Calculated properties

crystal & symmetry & case & theory & result & measured \\
\hline
Cs2EuP2O7 & C2/c & - & DFT (r2SCAN) & formation energy per atom -2.69 eV atom⁻¹ & - \\
rhombohedral Ni$_3$SiV$_2$ & R$\bar{3}$m & - & r2SCAN+SOC & V orbital magnetic moment (spin quantization axis along c) -0.009 μB; Ni orbital magnetic moment (spin quantization axis along c) 0.005 μB; vanadium orbital moment m$_{orb}$ for S ∥ a -0.006 μB; nickel orbital moment m$_{orb}$ for S ∥ a 0.005 μB & - \\
tetragonal CuHfScZr & P4mm & - & DFT (r2SCAN) & resistivity × MFP, worst axis 20.8 ×10⁻¹⁶ Ω m² & - \\
trigonal C$_2$Ga$_2$MnTi$_3$ & P3m1 & - & DFT (r2SCAN) & Ga 4p orbital occupancy per atom 2.3; Ga 4p-band center vs. E$_F$ (occupied states) -2.81 eV; C 2p orbital occupancy per atom 3.4; C 2p-band center vs. E$_F$ (occupied states) -3.94 eV & - \\
orthorhombic CaO$_4$Ti$_2$ & Pmmn & - & r2SCAN+U shifted to the HSE06 gap & refractive index extrapolated to infinite wavelength 2.14; electronic part of the relative permittivity (ε$_{el}$) 4.57; refractive index n (λ = 589 nm) 2.38; birefringence Δn at long wavelengths 0.258; birefringence Δn at 589 nm 0.538; energy at which direct absorption first reaches 1 per micrometre 2.29 eV & - \\
atacamite-type Cd$_2$ClH$_3$O$_3$ & - & - & r2SCAN shifted to the HSE06 gap & energy at which direct absorption first reaches 1 per micrometre 5.17 eV; calculated absorption threshold measured from the band-gap energy 1.40 eV; energy at which direct absorption first reaches 10 per micrometre 5.68 eV; direct absorption coefficient at 589 nm 0.00 per μm; η$_{max}$ of an ideal 0.5 μm thick solar cell (direct transitions only) 0.0 % & - \\
orthorhombic CeRh$_2$Si & Cmcm & - & DFT (r2SCAN) & modulus of rigidity 50.3 GPa; tensile modulus 134 GPa; Poisson's ratio σ 0.33; calculated density 8.51 g cm⁻³; inverse volume compressibility 135 GPa; A^U 0.44 & - \\
tetragonal Ca$_2$Cu$_4$GaSn$_3$ & P$\bar{4}$m2 & - & DFT (r2SCAN) & color coordinate L* 80; CIE a* 5; b* 17; CIELAB chroma 18 & - \\
tetragonal triiron aluminide & P4/mmm & - & DFT (r2SCAN) & aluminum site moment -0.13 μB & - \\
BaSi2 & P6/mmm & - & DFT (r2SCAN) & reflectivity (450 nm) 32 %; reflectivity (550 nm) 34 %; reflectivity (633 nm) 54 %; reflectivity (650 nm) 55 % & - \\
monoclinic Eu$_2$Ge$_2$Se$_5$ & P2$_1$/c & 151Eu Mössbauer parameters & r2SCAN+rVV10 & ⟨δ⟩ relative to EuF$_3$ -12.7 mm/s & - \\
hexagonal Be$_2$Hf & P6/mmm & - & DFT (r2SCAN) & modulus of rigidity 111 GPa; tensile modulus 259 GPa; Poisson's ratio σ 0.17; calculated density 8.33 g cm⁻³; inverse volume compressibility 131 GPa; A^U 0.42 & density 8.322 g/cm³ (X-ray density) \\
La3Rh6Sb2 & Im-3m & - & DFT (r2SCAN) & formation energy per atom -0.81 eV atom⁻¹ & - \\
trigonal Ge$_2$O$_7$Tl$_6$ & P$\bar{3}$ & - & DFT (r2SCAN) & electron density-of-states effective mass 0.44 m_0; conduction band effective density of states N$_c$ at room temperature 7.4e+18 per cm³; E$_{CB2}$ − E$_{CB1}$ 0.25 eV; hole effective mass m$_h$* 1.3 m_0; effective hole mass for density of states calculations 2.1 m_0; effective density of states in the valence band at room temperature 7.8e+19 per cm³ & - \\
hexagonal Mn$_2$Si & P$\bar{6}$2m & - & DFT (r2SCAN) & ω$_p$ 3.26 eV; root mean square (RMS) electron velocity on the Fermi surface 3.92 ×10⁵ m/s; ρλ 19.5 ×10⁻¹⁶ Ω m²; minimum unscreened plasma frequency 2.69 eV; highest plasma frequency ω$_p$ in any direction 4.17 eV; ρλ along the most favorable axis 10.6 ×10⁻¹⁶ Ω m² & - \\
trigonal AsInSeSn & P3m1 & - & r2SCAN+rVV10 & EFG V$_{zz}$ (In) -9.72 ×10²¹ V/m²; η$_Q$(In) 0.00; size of the In NMR quadrupolar coupling C$_Q$ 181 MHz; maximum indium nuclear quadrupole resonance (NQR) frequency 30.2 MHz; EFG V$_{zz}$ (Sn) -4.04 ×10²¹ V/m²; η$_Q$(Sn) 0.00 & - \\
Ti4Ni2In5 & P2/m & - & DFT (r2SCAN) & N(E$_F$) 0.37 per eV per atom & - \\
trigonal Ba$_3$CoO$_9$Sb$_2$ & P$\bar{3}$m1 & - & r2SCAN+U & EFG V$_{zz}$ (Co) 8.70 ×10²¹ V/m²; η$_Q$(Co) 0.00; size of the Co NMR quadrupolar coupling C$_Q$ 88.3 MHz; maximum cobalt nuclear quadrupole resonance (NQR) frequency 18.9 MHz; EFG V$_{zz}$ (Sb) 5.02 ×10²¹ V/m²; η$_Q$(Sb) 0.03 & - \\
Ni6AgAl & P4/mmm & - & DFT (r2SCAN) & formation energy per atom -0.06 eV atom⁻¹ & - \\
monoclinic MnTaTi$_4$ & C2/m & - & DFT (r2SCAN) & compression modulus 151 GPa & - \\
orthorhombic Ag$_2$Cl$_5$Li$_2$ & Ima2 & - & hybrid DFT (HSE06) & calculated bandgap 0.00 eV & - \\
Mg3MnTa3N8 & R-3m & - & DFT (r2SCAN) & EFG V$_{zz}$ (Mg) -0.22 ×10²¹ V/m²; η$_Q$(Mg) 0.71; size of the Mg NMR quadrupolar coupling C$_Q$ 1.06 MHz; maximum magnesium nuclear quadrupole resonance (NQR) frequency 0.295 MHz; EFG V$_{zz}$ (Mn) -2.99 ×10²¹ V/m²; η$_Q$(Mn) 0.00 & - \\
orthorhombic La$_6$NiZn$_5$ & Immm & - & DFT (r2SCAN) & hyperbolic bandwidth 0.00 eV; avg. Im ε$_{inter}$ for λ from 800 to 2500 nm 37 & - \\
monoclinic Hf$_2$K$_2$MgSe$_6$ & C2/m & - & r2SCAN+rVV10 & splitting of the top two valence bands 0.00 eV & - \\
orthorhombic In$_2$Pd$_3$Pt$_3$ & Pmmm & - & DFT (r2SCAN) & closest Pd–In contact distance 2.82 Å; closest Pd–Pt contact distance 2.82 Å; first-neighbor distance r(Pt–Pt) 2.82 Å & - \\
monoclinic Ba$_2$HgNpS$_6$ & P2$_1$/c & - & r2SCAN+rVV10 & closest Hg–S contact distance 2.44 Å; closest Np–S contact distance 2.51 Å; closest Ba–S contact distance 3.13 Å & - \\
tetragonal barium amide & I4$_1$/amd & - & r2SCAN+SOC & valence-band spin splitting 0.00 meV; valence-band spin-splitting coefficient α 0.00 eV Å; spin-splitting energy ΔE (CB) 0.00 meV; conduction-band spin-splitting coefficient α 0.00 eV Å & - \\
CaP4O11 & P21/c & - & r2SCAN+SOC & valence-band spin splitting 0.00 meV; valence-band spin-splitting coefficient α 0.00 eV Å; spin-splitting energy ΔE (CB) 0.00 meV; conduction-band spin-splitting coefficient α 0.00 eV Å & - \\
tetragonal Nb$_4$RuTa$_3$ & P4/mmm & - & DFT (r2SCAN) & closest Nb–Ru contact distance 2.78 Å; closest Ta–Nb contact distance 2.82 Å & - \\
RbKH$_2$ & R$\bar{3}$m, #166 & - & hybrid DFT (HSE06) & calculated direct gap E$_g$^dir 4.13 eV; calculated E$_g$^SOC 4.13 eV & - \\
monoclinic Ba$_3$Ca$_7$Sr$_2$ & P2/m & - & DFT (r2SCAN) & energy above hull (E$_{hull}$) 85 meV atom⁻¹; atomization energy per atom 1.95 eV atom⁻¹; calculated density 2.33 g cm⁻³ & - \\
orthorhombic Cl$_7$InNa$_2$Sn$_2$ & Imm2 & - & r2SCAN+rVV10 & electron density-of-states effective mass 1.4 m_0; conduction band effective density of states N$_c$ at room temperature 4e+19 per cm³; E$_{CB2}$ − E$_{CB1}$ 0.13 eV; hole effective mass m$_h$* 0.48 m_0; effective hole mass for density of states calculations 1.1 m_0; effective density of states in the valence band at room temperature 2.9e+19 per cm³ & - \\